Computed values

Crystal; System; Theory; Remark; Ground-state q_Bader(Cl) [e]; QTAIM charge of Cl in the presence of the core hole, including the hole's charge [e]; Core-hole-induced increase in the adsorbate's Bader electron count (overestimates CT); Spread of initial-state Cl 2p3/2 binding-energy shifts over like sites (maximum minus minimum) [eV]
bare (110)-oriented molybdenum surface; "Cl atom (bonded to 3 Mo of the surface; one of 2 alike) of the adsorbed product of the step SiH2Cl* → SiH2* + Cl* (earlier: SiH2Cl2 dissociates at its bond to Cl), at a coverage of 0.89/nm²"; r²SCAN on r²SCAN+rVV10 geometries; the product may have lower forms; -0.63; -0.11; 0.53; 0.06